Simulation summary

| Formula | Symmetry | Theory | Result |
|---|---|---|---|
| Cs2ThPu3O12 | C2/m | DFT-r2SCAN | shortest Pu–O bond length 1.84 angstrom; shortest Th–O bond length 2.17 angstrom; shortest Cs–O bond length 3.06 angstrom |
| YAg5 | No. 12 | DFT-r2SCAN | minimum Ag–Ag interatomic distance 2.91 angstrom; shortest Y–Ag bond length 3.01 angstrom |
| Rb4Pu3HfTe8 | R-3m | r²SCAN+rVV10 | shortest Hf–Te bond length 2.94 angstrom; shortest Pu–Te bond length 3.15 angstrom; shortest Rb–Te bond length 3.58 angstrom |
| Zr3Ti4 | No. 176 | DFT-r2SCAN | minimum Ti–Ti interatomic distance 2.87 angstrom; shortest Zr–Ti bond length 2.90 angstrom |
| KMg3(CO3)4 | No. 155 | DFT-r2SCAN | shortest C–O bond length 1.27 angstrom; shortest Mg–O bond length 2.01 angstrom; shortest K–O bond length 2.60 angstrom |
| SrMg2Zn2 | No. 12 | DFT-r2SCAN | minimum Zn–Zn interatomic distance 2.58 angstrom; shortest Mg–Zn bond length 2.76 angstrom; shortest Sr–Zn bond length 3.25 angstrom |
| RaAm(PO4)2 | No. 15 | DFT-r2SCAN | shortest P–O bond length 1.53 angstrom; shortest Am–O bond length 2.31 angstrom; shortest Ra–O bond length 2.86 angstrom |
| Co2NiIr2 | No. 2 | DFT-r2SCAN | minimum Ni–Ni interatomic distance 2.45 angstrom; shortest Co–Ni bond length 2.49 angstrom; shortest Co–Ir bond length 2.53 angstrom |
| Rb3Y2BiSe6 | No. 12 | r²SCAN+rVV10 | shortest Y–Se bond length 2.89 angstrom; shortest Bi–Se bond length 2.95 angstrom; shortest Rb–Se bond length 3.37 angstrom |
| Ag4Ir6O19 | No. 44 | DFT-r2SCAN | shortest Ir–O bond length 1.87 angstrom; shortest Ag–O bond length 2.08 angstrom |
| Cs3PrNd2Te6 | No. 12 | r²SCAN+rVV10 | shortest Nd–Te bond length 3.19 angstrom; shortest Pr–Te bond length 3.21 angstrom; shortest Cs–Te bond length 3.78 angstrom |
| LaZnIn | P63mc | DFT-r2SCAN | shortest Zn–In bond length 2.82 angstrom; shortest La–Zn bond length 3.17 angstrom |
| ordered Fe3Sn0.5Si0.5 | No. 123 | DFT-r2SCAN | minimum Fe–Fe interatomic distance 2.48 angstrom; shortest Fe–Si bond length 2.48 angstrom; shortest Fe–Sn bond length 2.66 angstrom |
| Ce2Al3Ge4 | No. 64 | DFT-r2SCAN | shortest Al–Ge bond length 2.52 angstrom; shortest Ce–Ge bond length 3.10 angstrom |
| MnInZrTe3 | No. 63 | r²SCAN+rVV10 | shortest Mn–Te bond length 2.66 angstrom; shortest Zr–Te bond length 2.95 angstrom; shortest In–Te bond length 3.40 angstrom |
| La2Y3Mg2 | No. 65 | DFT-r2SCAN | minimum La–La interatomic distance 3.24 angstrom; shortest Y–Mg bond length 3.26 angstrom; minimum Y–Y interatomic distance 3.56 angstrom |
| CaGaSb | No. 62 | r²SCAN+rVV10 | shortest Ga–Sb bond length 2.75 angstrom; shortest Ca–Ga bond length 3.10 angstrom |
| C9H6FNO3S | P-1 | r²SCAN+rVV10 | shortest C–H bond length 1.08 angstrom; shortest C–N bond length 1.32 angstrom; shortest C–O bond length 1.34 angstrom; minimum C–C interatomic distance 1.35 angstrom; shortest O–S bond length 1.42 angstrom; shortest S–F bond length 1.57 angstrom |
| SrAu5Sn2 | No. 71 | DFT-r2SCAN | shortest Au–Sn bond length 2.67 angstrom; shortest Sr–Au bond length 3.45 angstrom |
| LiSr2Pt2Al | Ibam | DFT-r2SCAN | shortest Pt–Al bond length 2.51 angstrom; shortest Li–Pt bond length 2.73 angstrom; shortest Sr–Pt bond length 3.14 angstrom |
| Fe5Zn2Al | No. 139 | DFT-r2SCAN | shortest Fe–Al bond length 2.53 angstrom; minimum Fe–Fe interatomic distance 2.53 angstrom; minimum Zn–Zn interatomic distance 2.53 angstrom |
| Sc3HfPt4 | Pmmm | DFT-r2SCAN | shortest Hf–Pt bond length 2.78 angstrom; shortest Sc–Pt bond length 2.83 angstrom |
| double perovskite Ca2LuNbO6 | - | DFT-r2SCAN | shortest Nb–O bond length 1.99 angstrom; shortest Lu–O bond length 2.19 angstrom; shortest Ca–O bond length 2.32 angstrom |
| Li3CePu2Se6 | No. 12 | DFT-r2SCAN | shortest Li–Se bond length 2.85 angstrom; shortest Pu–Se bond length 2.92 angstrom; shortest Ce–Se bond length 2.96 angstrom |
| Zr3NiIrPdAl3 | No. 174 | DFT-r2SCAN | shortest Ni–Al bond length 2.46 angstrom; shortest Pd–Al bond length 2.74 angstrom; shortest Zr–Ir bond length 2.74 angstrom |
| UCoSn | No. 189 | DFT-r2SCAN | shortest Co–Sn bond length 2.67 angstrom; shortest U–Co bond length 2.92 angstrom |
| NiRhPt14 | No. 38 | DFT-r2SCAN | shortest Ni–Pt bond length 2.72 angstrom; minimum Pt–Pt interatomic distance 2.73 angstrom; shortest Rh–Pt bond length 2.74 angstrom |
| InGa9Al2 | No. 123 | DFT-r2SCAN | shortest Ga–Al bond length 2.83 angstrom; minimum Ga–Ga interatomic distance 2.83 angstrom; shortest In–Ga bond length 2.83 angstrom |
| BaAlCl5 | C2/c | r²SCAN+rVV10 | shortest Al–Cl bond length 2.14 angstrom; shortest Ba–Cl bond length 2.91 angstrom |
| ordered Cs0.5Rb0.5Se | No. 189 | r²SCAN+rVV10 | minimum Se–Se interatomic distance 2.40 angstrom; shortest Rb–Se bond length 3.47 angstrom; shortest Cs–Se bond length 3.58 angstrom |
| KLiS | No. 194 | DFT-r2SCAN | shortest Li–S bond length 2.42 angstrom; shortest K–Li bond length 3.30 angstrom |
| GeVTe6 | C2/m | r²SCAN+rVV10 | shortest Ge–V bond length 2.58 angstrom; shortest Ge–Te bond length 2.73 angstrom; minimum Te–Te interatomic distance 2.75 angstrom; shortest V–Te bond length 2.77 angstrom |